Computed values

HfO2 (space group Pca21), Ti on Hf's site next to interstitial H, charge -3, spin 1, about C1 symmetry, nucleus: Hf with 7 O at 2.05 to 2.22 Å, 3.46 Å from the atom with the most spin
functional: HSE06
remark: hardly checked against measurements for such a metal; the electron may be partly the host's own; the isotropic part lacks core polarization
isotropic ¹⁷⁷Hf hyperfine coupling a: 4.56 MHz
axial ¹⁷⁷Hf hyperfine coupling b (A∥ = a + 2b): -0.14 MHz

alpha-quartz silica (space group P3221), nearest-neighbor B_Si–Ge_Si pair, spin magnetic moments of 1 and 0 μB in charge states -2 and -3, respectively, metastable in charge state -2
functional: r2SCAN + one-dimensional multiphonon theory with HSE06 coupling
remark: it has rearranged away from the named sites; one charge is never the lowest (negative U); the pair isn't bound at some charges; an unsure charge correction; the repulsion is overstated; such values missed their lab check badly, and real capture can be far faster
direct multiphonon capture cross-section at 300 K (electron capture at charge -2): 2.3e-23 cm²

strontium fluoride (space group Fm-3m), fluorite structure, uniaxial tension along [100], all other stress components relaxed
functional: r²SCAN
remark: past the first instability in r2SCAN
volume change (at 47.5% tensile strain): 42.5 %
volume change (at 50% tensile strain): 46.7 %
volume change (at 52.5% tensile strain): 51.1 %
volume change (at 55% tensile strain): 55.7 %
volume change (at 57.5% tensile strain): 60.4 %
volume change (at 60% tensile strain): 65.4 %

Ni2Si (space group Pnma), dissolved Cu, rich limits set by the pure elements or spontaneous vacancies, ignoring other compounds
functional: optB86b-vdW on r2SCAN geometries
remark: not checked against measurements
equilibrium activation energy of diffusion as an interstitial, from its most stable site (Ni-rich): 4.23 eV
equilibrium activation energy of diffusion as an interstitial, from its most stable site (Si-rich): 3.91 eV